| Formula | Space group | System | Functional | Remark | Result |
|---|---|---|---|---|---|
| Hf2TiC3 | P-3m1, trigonal | - | r2SCAN+rVV10 | - | near-Fermi-level density of states (DOS, window half-width ≈ 0.4 eV) 0.129 states/eV per atom |
| ZrHfCN | R3m | neutral Hf-on-Zr antisite, 28-atom cell | DFT (PBE) | - | near-Fermi-level density of states (DOS, window half-width ≈ 0.4 eV) 0.238 states/eV per atom |
| Pt3SSe5 | Cm, monoclinic | substitutional Sb impurity at the Se site (site 5 of 5), 1 in 15 | r2SCAN meta-GGA | doubtful: the average over energy may be far from the value at the Fermi level itself, and can even change the other way | near-Fermi-level density of states (DOS, window half-width ≈ 0.4 eV) 0.199 states/eV per atom |
| TaMoS4 | P-6m2, hexagonal | neutral Mo vacancy defect, 24-atom cell | PBE+D3(BJ) | doubtful | near-Fermi-level density of states (DOS, window half-width ≈ 0.4 eV) 0.680 states/eV per atom |
| In4Sn3Pb | I-42m, tetragonal | - | DFT (PBEsol) | - | near-Fermi-level density of states (DOS, window half-width ≈ 0.4 eV) 0.548 states/eV per atom |
| IrPdSi2 | Pmn2_1, orthorhombic | - | DFT-LDA | - | near-Fermi-level density of states (DOS, window half-width ≈ 0.4 eV) 0.198 states/eV per atom |
| Hf3Zr2TiN6 | P2/m | - | r2SCAN meta-GGA | - | near-Fermi-level density of states (DOS, window half-width ≈ 0.4 eV) 0.322 states/eV per atom |
| Hf2SSeTe2 | Cm, monoclinic | neutral Te interstitial, 36-atom cell | DFT-LDA | - | near-Fermi-level density of states (DOS, window half-width ≈ 0.4 eV) 0.191 states/eV per atom |
| Nb2CS2 | - | substitutional P impurity at the S site in a sheet, 12.5% P | DFT (PBEsol) | - | near-Fermi-level density of states (DOS, window half-width ≈ 0.4 eV) 0.282 states/eV per atom |
| AgAlTe2 | Pm, monoclinic | substitutional Pt impurity at the Ag site (site 2 of 4), 1 in 8 | r2SCAN meta-GGA | - | near-Fermi-level density of states (DOS, window half-width ≈ 0.4 eV) 0.422 states/eV per atom |
| A15 Nb3Ge | Pm-3n | - | optB86b-vdW | doubtful | near-Fermi-level density of states (DOS, window half-width ≈ 0.4 eV) 1.037 states/eV per atom |
| Nb2Mo2SSe7 | P3m1, trigonal | - | LAK | - | near-Fermi-level density of states (DOS, window half-width ≈ 0.4 eV) 0.360 states/eV per atom |
| Be2Ta | Fd-3m | Mo substituting for Ta, 1 in 8 | r2SCAN meta-GGA | - | near-Fermi-level density of states (DOS, window half-width ≈ 0.4 eV) 0.530 states/eV per atom |
| Hf2SeTe3 | P3m1 | - | r2SCAN+rVV10 | - | near-Fermi-level density of states (DOS, window half-width ≈ 0.4 eV) 0.218 states/eV per atom |
| HfZrCO | R3m, rhombohedral | neutral Zr antisite on the Hf site, 28-atom cell | DFT (PBEsol) | - | near-Fermi-level density of states (DOS, window half-width ≈ 0.4 eV) 0.291 states/eV per atom |
| CoNiSi4 | R-3m, rhombohedral | neutral Si vacancy defect (4-fold site), 24-atom cell | DFT (PBE) | - | near-Fermi-level density of states (DOS, window half-width ≈ 0.4 eV) 0.328 states/eV per atom |
| NiAl | R-3m, rhombohedral | substitutional Hg impurity at the Al site, 1 in 16 | DFT (PBEsol) | - | near-Fermi-level density of states (DOS, window half-width ≈ 0.4 eV) 0.506 states/eV per atom |
| HfTa2C3 | P2/m, monoclinic | neutral Ta vacancy defect (site 2 of 3), 24-atom cell | DFT (PBEsol) | - | near-Fermi-level density of states (DOS, window half-width ≈ 0.4 eV) 0.223 states/eV per atom |
| CdCuO2 | P3m1, trigonal | - | DFT (PBEsol) | - | near-Fermi-level density of states (DOS, window half-width ≈ 0.4 eV) 0.581 states/eV per atom; spin polarization near the Fermi level -35.42 %; maximum site-projected spin moment 0.514 Bohr magnetons |
| rock-salt InP | Fm-3m | Sn substituting for In, 1 in 16 | DFT (PBE) | doubtful | near-Fermi-level density of states (DOS, window half-width ≈ 0.4 eV) 0.483 states/eV per atom |
| Ti2NbN3 | Pmmm | C substituting for N (site 3 of 4), 16.7% C | DFT-LDA | - | near-Fermi-level density of states (DOS, window half-width ≈ 0.4 eV) 0.421 states/eV per atom |
| BaPt5 | P6/mmm, hexagonal | - | LAK | doubtful: the average over energy may be far from the value at the Fermi level itself, and can even change the other way | near-Fermi-level density of states (DOS, window half-width ≈ 0.4 eV) 0.700 states/eV per atom |
| t-PtBi2 | - | substitutional Ge impurity at the Bi site (site 2 of 3), 1 in 18 | DFT (PBEsol) | - | near-Fermi-level density of states (DOS, window half-width ≈ 0.4 eV) 0.418 states/eV per atom |
| ZnSnCTe | R3m | neutral Te-on-Zn antisite, 28-atom cell | DFT (PBEsol) | - | near-Fermi-level density of states (DOS, window half-width ≈ 0.4 eV) 0.253 states/eV per atom |
| NbMoSe4 | P-6m2, hexagonal | substitutional Sb impurity at the Se site (next to 3 Mo), 25% Sb | DFT-LDA | - | near-Fermi-level density of states (DOS, window half-width ≈ 0.4 eV) 0.721 states/eV per atom |
| Mo3ReS5Se3 | Pm, monoclinic | - | r2SCAN meta-GGA | - | near-Fermi-level density of states (DOS, window half-width ≈ 0.4 eV) 0.248 states/eV per atom |
| In2Bi | P63/mmc | neutral Bi vacancy, 36-atom cell | r2SCAN+D4 | - | near-Fermi-level density of states (DOS, window half-width ≈ 0.4 eV) 0.447 states/eV per atom |
| YPtCu4 | F-43m, cubic | neutral Pt vacancy defect, 24-atom cell | PBE+rVV10L | - | near-Fermi-level density of states (DOS, window half-width ≈ 0.4 eV) 0.465 states/eV per atom |
| Cs3VCr2F12 | Amm2, orthorhombic | - | DFT (PBEsol) | - | near-Fermi-level density of states (DOS, window half-width ≈ 0.4 eV) 0.222 states/eV per atom; spin polarization near the Fermi level 100 %; maximum site-projected spin moment 2.318 Bohr magnetons; ΔE_mix vs. P-62m CsVF4 and P-62m CsCrF4 2.229 meV atom⁻¹ |
| Mg2AlIn | P2/m | - | DFT (PBEsol) | - | near-Fermi-level density of states (DOS, window half-width ≈ 0.4 eV) 0.404 states/eV per atom; GH 21.56 GPa; E_VRH 56.53 GPa; ΔE_mix vs. R-3m MgAl and R-3m MgIn 23.46 meV atom⁻¹; Hill-averaged Poisson ratio 0.311; longitudinal wave velocity of the polycrystalline aggregate 4.583 km s⁻¹ |
| Ti3MoAl8 | Imm2, orthorhombic | neutral Ti vacancy defect (site 1 of 3), 24-atom cell | r2SCAN meta-GGA | - | near-Fermi-level density of states (DOS, window half-width ≈ 0.4 eV) 0.477 states/eV per atom |
| HfTiCSi | Pmn2_1, orthorhombic | substitutional O impurity at the C site, 25% O | DFT (PBEsol) | - | near-Fermi-level density of states (DOS, window half-width ≈ 0.4 eV) 0.489 states/eV per atom |